First-principles data

[PBEsol on r2SCAN+rVV10 geometries] free-standing (001)-oriented anatase TiO2 film (I41/amd, 6 cation layers thick), 2×2 periodicity, peroxide formed by adding 2 O to each face per 57 Å² cell (remark: not checked against measurements; these methods wrongly put other TiO2 phases below rutile): energy with respect to bulk rutile (P42/mnm) and gas-phase O2 at 0 K = 242.6 meV per cation, total energy of the uncleaved crystal relative to that of bulk rutile (space group P42/mnm) = -63.4 meV per cation
[ωB97M-V/SMD//B3LYP-D4] first transition state in the aqueous cleavage of the Si-N bond of SiF-NH at a corner of the cage Si4(NH)6, whose other corners bear H (a cluster model of silicon nitride) by water (helped by H3PO4), 3 further explicit waters, etchant at 1 mol/L, associative path; at this point: Si-O forms: Wiberg bond index of the Si–N bond to the leaving group = 0.76, IAO atomic charge at the Si centre = 1.84 e, IAO atomic charge on the departing N atom = -1.17 e, Wiberg bond index of the forming Si–O bond = 0.09
[PBEsol ΔSCF on HSE06 geometries] non-crystalline SiO2 layer over a non-crystalline InGaZnO4 underlayer, Ga atom (bonded to 4 O at 1.81 to 1.88 Å; 0.7 Å into the amorphous InGaZnO4 from the interface) in a stack (remark: atoms' shifts narrowly missed their lab check; one small model of the interface): ΔBE(Ga 2p) vs. the amorphous InGaZnO4 interior mean = 0.89 eV, ΔE_B(Ga 2p, initial state) relative to the amorphous InGaZnO4 interior mean = 0.65 eV, final-state contribution to the Ga 2p core-level shift relative to the mean line inside the amorphous InGaZnO4 = 0.24 eV
[HSE06 on r2SCAN geometries] a-InGaZnO4 at a low density of 4.75 g/cm³, Ga atom (neighbours O at 1.84, 1.85, 1.85 and 1.91 Å; nearest metal Ga at 3.06 Å; 4.77 Å from the defect) at an O vacancy (charge +1; the missing O was bonded to 1 In and 1 Ga; nearest metals Ga at 1.9 Å, In at 1.9 Å, In at 3.2 Å, Zn at 3.5 Å and Zn at 3.9 Å) (remark: not checked against measurements; a learned potential made the glass; this method's Ga and In couplings were 30 to 70% too small in two measured radicals; the isotropic part lacks core polarization; this form is never the stable one in HSE06): isotropic average Tr(A)/3 of the ⁶⁹Ga hyperfine tensor = 16.7 MHz, ⁶⁹Ga hyperfine tensor eigenvalue closest to zero = 14.3 MHz, principal value of A(⁶⁹Ga) with the second-largest magnitude = 14.5 MHz, largest-magnitude principal value of the ⁶⁹Ga hyperfine tensor = 21.2 MHz
[scalar-relativistic MP2] two-atom system of uncharged Sr and Rh in free space, spin-polarized (unrestricted), lowest state found (remark: unlike r2SCAN's): number of unpaired electrons (n_α − n_β) at r = 0.45 Å = 1
[B3LYP-D4/C-PCM with no outer waters] [Ga(CH5N)(H2O)5]³⁺ dissolved in water, octahedral, singlet, ligand bound by 1 amine N; ligand, in any protonation state: methylamine: maximum harmonic vibrational wavenumber = 3792 cm^-1
[r²SCAN] surface-fluorinated monoclinic HfO2(-111) (F areal density 18.3 nm⁻²), one impact of a neutral 15 eV Ar atom, incident along the normal, aimed at a point 0.1 Å from the highest Hf atom, on a line that passes 0.54 Å from F 1.8 Å above the top and 0.10 Å from Hf at the top, slab at 0 K, at the moment of the greatest force on the projectile (remark: not checked against measurements; one trajectory, not a mean): PE vs. resting slab + distant projectile = 5.47 eV
[HSE] bixbyite In2O3 (Ia-3), chromium-for-indium substitution (Cr(In)), charge 0, spin 3/2, on the In site with 6 O at a mean 2.18 Å, about S6 symmetry, nucleus: O with 4 In at 2.13 to 2.22 Å, 4.02 Å from the atom with the most spin, mean of 6 alike: isotropic ¹⁷O hyperfine constant A_iso = -0.23 MHz, anisotropic part b of the ¹⁷O hyperfine interaction (A∥ = a_iso + 2b) = -0.17 MHz, nuclear quadrupole coupling constant of ¹⁷O = 1.51 MHz, asymmetry parameter η = 0.46, Voronoi atomic spin population ρ = 0.000 electrons